Calculated properties

According to DFT-HSE06, an O vacancy (charge +1; the missing O was bonded to 3 In and 1 Ga; nearest metals Ga at 1.8 Å, In at 2.3 Å, In at 2.6 Å, In at 2.7 Å and Ga at 3.6 Å) in amorphous In-Ga mixed oxide with a molar In-to-Ga ratio of 1:1 (remark: not checked against measurements; a learned potential made the glass) has an E(q) − [E(q+1) + E(q−1)]/2 (positive means charge state q is never stable) of 0.96 eV.
According to DFT-HSE06, a W substitutional on Zr in polar orthorhombic zirconia (with the pure elements as reservoirs) (remark: a hybrid suits this metal reservoir poorly; not checked against measurements) has an E<sub>form</sub> at the VBM (q = -3) of 20.71 eV and an E<sub>form</sub> at the VBM (q = -4) of 26.08 eV.
According to PBEsol on HSE06 geometries, the C interstitial next to the O interstitial in Si (silicon) (charge +1, spin 1/2, about Cs symmetry, nucleus: C with 3 Si at 1.79 to 1.82 Å, part of the defect and with the most spin) (remark: sensitive to the k-mesh) has a Voronoi spin population of the atom of 0.214 electrons.
At the DFT-r2SCAN level, an extra Ru atom in organosilicate glass (SiCOH) with CH2 as a quarter of its bridges (Fermi level at mid-gap) (remark: not checked against measurements; the glass is a bond-switching model) shows a thermodynamically stable charge state of 0.00 e.
According to ωB97M-V//r2SCAN+rVV10, the reaction Mn* + 2 Cl* → Mn vacancy + MnCl2(g) at a top Mn atom (originally bonded to 5 Cl) on MnCl2(10-14) (1.58 nm² cell) (remark: not checked against measurements) has an etch product desorption energy of 3.09 eV.
According to DFT-r2SCAN, Si<sub>3</sub>N<sub>4</sub> (silicon nitride) in P6<sub>3</sub>/m (β-Si3N4-type structure, in compression along [2-1-10], other stresses relaxed) (remark: the structure may change to another form before the highest stress) has a transverse strain perpendicular to the loading direction and to [0001] at 16% compressive strain of 6.1 %, a transverse strain perpendicular to the loading direction and to [0001] at 16.2% compressive strain of 6.1 %, a transverse strain perpendicular to the loading direction and to [0001] at 16.5% compressive strain of 6.2 %, a transverse strain perpendicular to the loading direction and to [0001] at 17% compressive strain of 6.4 %, a transverse strain perpendicular to the loading direction and to [0001] at 17.5% compressive strain of 6.7 % and a transverse strain perpendicular to the loading direction and to [0001] at 18% compressive strain of 6.8 %.
According to PBE0-D3(BJ)//ωB97X-D3(BJ), the gas-phase dissociative electron attachment e⁻ + Sn(dmamp) → Sn + dmamp⁻ (dmamp: 1-dimethylamino-2-methyl-2-propoxo) (remark: not checked against measurements; an atom's spin-orbit lowering may be too small) has a 0 K thermochemical limit for the reaction of 1.84 eV.
At the a collision-limit estimate on ωB97M(2)//PBE0-D3(BJ) level, the gas-phase reaction InBr3(AsH3) → InBr3 + AsH3 (remark: not checked against measurements) shows a log10(k∞,max/s⁻¹) at 200 °C of 11.1, a log10(k∞,max/s⁻¹) at 300 °C of 12.1 and a log10(k∞,max/s⁻¹) at 400 °C of 12.9.
According to ωB97M-V/SMD//B3LYP-D4 with no outer waters, the aqueous-phase reaction [Sn(H<sub>2</sub>O)<sub>5</sub>]²⁺ + C<sub>3</sub>H<sub>4</sub>N<sub>2</sub> → [Sn(C<sub>3</sub>H<sub>4</sub>N<sub>2</sub>)(H<sub>2</sub>O)<sub>3</sub>]²⁺ + 2 H<sub>2</sub>O (ligand, in any protonation state: imidazole) (remark: this method missed its lab check; the method's mean absolute error on like measurements is 8.1 log units) has a log stability constant (log₁₀ K) at 25 °C of 5.1 and a ΔG° of reaction at 25 °C of -29.3 kJ mol⁻¹.
According to r2SCAN+rVV10, the reaction GaCl(g) → GaCl* (adsorption of a growth species) on 2×2-reconstructed InP(001) covered with adsorbed hydrogen (one H on each dimer, 1.39 nm² cell) has a change in the cell's outward dipole (with the molecule adsorbed, from the slab before adsorption) of -0.02 e Å.
At the CCSD(T)//ωB97X-D3(BJ) level, the electron-induced ion-pair dissociation of gaseous BBr<sub>3</sub>(CO) into CO⁺ and BBr<sub>3</sub>⁻ (remark: not checked against measurements) shows a 0 K thermochemical limit for the reaction of 13.08 eV.
At the r2SCAN on HSE06 geometries level, a B substitutional on C next to a F substitutional on C in 4H-silicon carbide in P6<sub>3</sub>mc (4H polytype, charge +1, spin 1/2, on the quasi-cubic site of C and the quasi-cubic site of C, about C1 symmetry, nucleus: B with 4 Si at 1.87 to 1.96 Å, part of the defect, 4.9 Å from the atom with the most spin) (remark: this charge is never the stable one) shows a ¹¹B nuclear quadrupole coupling eQV_zz/h of 0.57 MHz and a Voronoi spin population of the atom of 0.013 electrons.
At the ωB97M(2)//PBE0-D3(BJ) level, the gas-phase reaction BiH2(NEt2) → BiH + HNEt2 (remark: not checked against measurements; the products need a change of spin) shows an enthalpy of activation at 298 K (one step) of 129.5 kJ mol⁻¹.
At the ωB97M(2)//PBE0-D3(BJ) level, the gas-phase reaction MoO2F2 + NH3 → MoO2F(NH2) + HF (remark: not checked against measurements; the saddle lies below the separated products; the barrier from the reactants' complex may be much higher) shows a ΔH^‡ at 298 K for one step, referenced to isolated reactants of 39.8 kJ mol⁻¹.
According to DFT-HSE06, Al on Si's site next to Al on Si's site in alpha-quartz SiO2 in P3221 (charge -1, spin 1/2, about C1 symmetry, nucleus: Al with 4 O at 1.70 to 1.82 Å, part of the defect, 1.82 Å from the atom with the most spin) (remark: the isotropic part lacks core polarization) has an isotropic ²⁷Al HFCC of -24.4 MHz and a ²⁷Al anisotropic hyperfine constant b (A∥ = a + 2b) of 1.20 MHz.
At the PBEsol (partly with r2SCAN force constants) + T-matrix and Boltzmann transport level, a P substitutional on Ga in GaSb (gallium antimonide) (neutral, 1e20 defects/cm³) (remark: the same calculation in r2SCAN missed its lab check; rough, as its electronic state depends on the k-points; the host's gap nearly or wholly closes in this functional; the force constants are rough) shows a mean rate of pure mass-difference scattering of phonons by defects at 0.5 THz of 0.0070 ns⁻¹, a mean rate of pure mass-difference scattering of phonons by defects at 1 THz of 0.17 ns⁻¹, a mean rate of pure mass-difference scattering of phonons by defects at 1.5 THz of 2.9 ns⁻¹, a mean rate of pure mass-difference scattering of phonons by defects at 2 THz of 6.8 ns⁻¹ and a mean rate of pure mass-difference scattering of phonons by defects at 3 THz of 1.0 ns⁻¹.
At the ωB97M-V/SMD//B3LYP-D4 with no outer waters level, the aqueous equilibrium [In(H2O)6]³⁺ + C2H6O2 ⇌ [In(C2H6O2)(H2O)5]³⁺ + H2O (ligand, in any protonation state: ethylene glycol) (remark: this method missed its lab check; the method's mean absolute error on like measurements is 8.1 log units) shows a log stability constant (log₁₀ K) at 25 °C of -0.5 and a ΔG° of reaction at 25 °C of 2.7 kJ mol⁻¹.
According to ωB97M-V//ωB97X-D3(BJ), gaseous MoO2Cl2(NMe3) (name: dichlorodioxo(trimethylamine)molybdenum) has a Cl(3p) character of the hole left by vertical ionisation of 95 % and an RMS radius of the vertically ionized orbital of 2.1 Å.
According to ωB97M-V//ωB97X-D3(BJ), gaseous AsO2F (name: fluorodioxoarsenic) has an energy of the relaxed cation relative to the cation at the neutral geometry of -0.52 eV and an energy change of the anion on relaxation from the neutral geometry of -1.59 eV.
According to harmonic transition-state theory on optB88-vdW//rev-vdW-DF2, the decomposition of surface-bound CCHCH(O)CHCC to surface-bound CCHCH(O)CCC and hydrogen adatom on Ru(10-11) (remark: the same calculation in rev-vdW-DF2 missed its lab check on barriers) has a log10 k<sub>fwd</sub> (s⁻¹) at 200 °C of -1.7, a log10 k<sub>fwd</sub> (s⁻¹) at 300 °C of 1.0, a log10 k<sub>fwd</sub> (s⁻¹) at 400 °C of 3.0 and a log₁₀(k_−1/s⁻¹), reverse step, per site with θ = 1 for each reacting adsorbate, T = 300 °C of 3.0.
At the r2SCAN+rVV10//rev-vdW-DF2 level, the SiH<sub>3</sub>Cl* → SiH<sub>2</sub>Cl* + H* step on the Si-terminated RhSi(011) slab (MnP prototype, axes b < a < c) (remark: the same calculation in rev-vdW-DF2 missed its lab check) shows an energy barrier for the surface reaction from the adsorbed initial state of 0.20 eV and an energy of the activated complex relative to the reactant in the gas phase of -0.49 eV.
At the PBE0-D3(BJ)//ωB97X-D3(BJ) level, the gas-phase dissociative ionization e⁻ + MnMe(CO)3 → Mn(CO)3⁺ + CH3 + 2 e⁻ (remark: not checked against measurements; a ground state's spin is unsure) shows a 0 K thermochemical limit for the reaction of 8.54 eV.
According to DFT-r2SCAN, a Cu substitutional on Ga in β-gallium oxide (in its lowest form at each charge) (remark: not checked against measurements) has a trap level E<sub>t</sub> − E<sub>v</sub> (0/−) of 1.80 eV, a shift per unit pressure of the (0/-1) defect level measured from the valence band edge, E<sub>T</sub> − E<sub>V</sub> of 23 meV/GPa and a pressure coefficient of E<sub>C</sub> − ε(0/-1) of 22 meV/GPa.
According to RPBE, Ta at the Σ3 (112)[1-10] symmetric tilt grain boundary in bcc Mo (one solute atom per 0.73 nm²) (remark: the same calculation in r2SCAN missed its lab check) has an E<sub>seg</sub>,min (from a bulk Mo substitutional site, negative if bound) of 0.03 eV.